{"compound": "amorphous Ga-Zn oxide (Ga:Zn = 1:5)", "system": "O atom (bonded to 4 Zn; 2.58 Å from the defect) at an O vacancy (charge +2; the missing O was bonded to 1 Ga and 3 Zn; nearest metals Zn at 2.2 Å, Zn at 2.4 Å, Zn at 2.8 Å, Ga at 2.9 Å and Ga at 3.1 Å)", "method": "r²SCAN", "remark": "such values missed their lab check; a learned potential made the glass; includes a lasting rearrangement of the glass", "quadrupole coupling C_Q of ¹⁷O [MHz]": -2.65, "field-gradient asymmetry η": 0.44}
{"compound": "amorphous InGaZnO4 of low density (5.53 g/cm³)", "system": "O atom (bonded to 2 Ga and 1 Zn; 3.46 Å from the defect) at an O vacancy (charge +2; the missing O was bonded to 1 In, 1 Ga and 2 Zn; nearest metals Zn at 1.5 Å, Ga at 2.3 Å, In at 2.4 Å, Ga at 3.2 Å and Zn at 3.3 Å)", "method": "HSE06 on r2SCAN geometries", "remark": "such values missed their lab check; a learned potential made the glass", "quadrupole coupling C_Q of ¹⁷O [MHz]": 5.21}
{"compound": "a-In–Ga–Zn–O with cation ratio In:Ga:Zn = 2:3:1", "system": "O atom (of a hydroxyl; neighbours Ga at 1.87 Å (which has 4 O), In at 2.26 Å (5 O), In at 2.45 Å (5 O); H at 1.032 Å; 1.03 Å from the defect) at interstitial H (charge -1; as a hydroxyl; nearest metals Ga at 2.3 Å, Ga at 2.4 Å, In at 2.7 Å, In at 2.8 Å and In at 3.0 Å)", "method": "HSE06 on r2SCAN geometries", "remark": "such values missed their lab check; a learned potential made the glass; metals trap two of the electrons, and in HSE06 such forms are almost never as stable as charge +1; includes a lasting rearrangement of the glass", "quadrupole coupling C_Q of ¹⁷O [MHz]": 3.88, "field-gradient asymmetry η": 0.59}
{"compound": "a-In–Ga–Zn–O with cation ratio In:Ga:Zn = 2:1:3", "system": "O atom (bonded to 1 In and 2 Ga; 3.04 Å from the defect) at interstitial H (charge -1; as a hydroxyl; nearest metals Zn at 2.3 Å, In at 2.5 Å, Zn at 2.6 Å, In at 2.8 Å and In at 2.8 Å)", "method": "r²SCAN", "remark": "such values missed their lab check; a learned potential made the glass; it may ionize in a larger cell; metals trap two of the electrons, and in HSE06 such forms are almost never as stable as charge +1", "quadrupole coupling C_Q of ¹⁷O [MHz]": 4.91, "field-gradient asymmetry η": 0.07}